Computed values

Q: What does rev-vdW-DF2 give for an ordered monolayer of the phosphonic acid C8H19O3P (R-PO(OH)2 → RPO3H* + ½ H2, R = octyl) on clean Pt(111) (packing density 4.28 molecules/nm², 2 per supercell) (remark: not checked against measurements)?
A: The work function of the uncoated surface is 5.99 eV.

Task: estimate the r2SCAN+rVV10 on rev-vdW-DF2 geometries result for an ordered monolayer of the phosphonic acid C18H39O3P (R-PO(OH)2 → RPO3H* + ½ H2, R = octadecyl) on clean Al(111) (packing density 4.84 molecules/nm², 1 per supercell) (remark: not checked against measurements).
Answer: work function of the uncoated surface 4.21 eV

Q: What does BEEF-vdW on rev-vdW-DF2 geometries give for an ordered monolayer of the carboxylic acid C12H22O2 (R-COOH → RCOO* + ½ H2, R = undec-10-enyl) on clean Ir(111) (packing density 3.93 molecules/nm², 1 per supercell) (remark: not checked against measurements)?
A: The work function of the uncoated surface is 5.71 eV.

Q: What does BEEF-vdW on rev-vdW-DF2 geometries give for an ordered monolayer of the carboxylic acid C5H10O2 (R-COOH → RCOO* + ½ H2, R = butyl) on bare Ti(0001) (3.85 molecules per nm², 2 per cell) (remark: not checked against measurements; r2SCAN+rVV10's magnetism here may be an artefact)?
A: The work function of the uncoated surface is 4.53 eV.